When Y2LuNi3In3 (Amm2) is calculated with optPBE-vdW (remark: doubtful: it includes the strain energy of another functional's geometry), the formation energy referenced to the P-62m phases of YNiIn and LuNiIn is 0.955 meV per atom.